Simulation summary

## monoclinic Gd₃O₁₄SbTi₄ (space group P2₁), temperature: 300
Boltzmann equation in r²SCAN+U results
mean fractional phonon linewidth ⟨Γ/ω⟩ at T = 300 K from r²SCAN+U: 3.6 %
relative contribution of phonon coherences to the lattice thermal conductivity at 300 K (BTE, r2SCAN+U): 30.97 %

## monoclinic intermetallic Na₂InAlSn₄ (space group P2₁)
r²SCAN+rVV10 results
E_form: -0.18 eV atom⁻¹

## orthorhombic aluminum boride AlB₂ (space group Cmcm)
r²SCAN results
bulk modulus: 172 GPa
lab value: AlB2 (P6/mmm): bulk modulus = 170 GPa

## hexagonal rubidium scandium sulfide RbScS₂ (space group P6₃/mmc)
r²SCAN+rVV10 results
magnetic moment: 0.00 μB/atom

## tetragonal intermetallic Nb₇Bi (space group P4/nmm)
r²SCAN results
E_form: 0.00 eV atom⁻¹

## trigonal calcium zinc oxide CaZnO₂ (space group P3m1)
r²SCAN results
mass per unit volume: 4.36 g/cc
energy relative to the most stable decomposition products: 101 meV/atom
atomization energy per atom: 4.64 eV atom⁻¹

## trigonal CaNb₂O₁₂SrTa₂ (space group P3̄)
r²SCANh results
calculated direct band gap: 5.41 eV
calculated Eg^SOC: 5.41 eV
mass per unit volume: 5.81 g/cc
energy relative to the most stable decomposition products: 39 meV/atom

## orthorhombic AsInNaSb₃ (space group Pnma), temperature: 300
derived from AMSET without the carriers' screening of phonons (r²SCAN's bands fitted to HSE06's, with spin-orbit coupling), and from the phonons' Boltzmann equation (r²SCAN) results
zT_max (n-type, 300 K, calculated κ_lat): 0.24

## tetragonal Ag₂As₂O₁₂SiThZn₂ (space group I4₁/acd), (001) surface
r²SCAN results
surface energy σ: 1.23 J/m²

## rhombohedral In₃O₆Sb (space group R3̄)
r²SCAN results
cell volume per atom: 13.8 Å^3/atom

## Sn2SbO6 (space group P42/mnm)
r²SCAN results
E_form: -1.64 eV atom⁻¹

## hexagonal CN₂NbTi₂ (space group P6₃mc)
r²SCAN results
logarithmic moment ω_log of the Eliashberg spectral function at the r2SCAN level: 32.5 meV
r2SCAN London penetration depth λL in the clean limit: 78 nm
r2SCAN superconducting coherence length in the clean limit: 14 nm
r2SCAN superconducting gap anisotropy on the Fermi surface: 41 %
electron–phonon coupling constant times mean square phonon energy in r2SCAN: 1446 meV²

## ScIr3B (space group Pm-3m)
r²SCAN results
magnetic moment: 0.00 μB/atom

## monoclinic ordered SnTe₀.₂S₀.₈ (space group Cc)
r²SCAN results
magnetic moment: 0.00 μB/atom

## hexagonal AlGa₂LaOP₄Zn (space group P6₃mc)
GGA-PBEsol results
calculated VBM–CBM gap: 1.09 eV

## trigonal CaLiO₄P (space group P31c)
PBEsol, for one domain at 0 K results
absolute value of the piezoelectric charge constant d33 along the c axis: 0.1 pC/N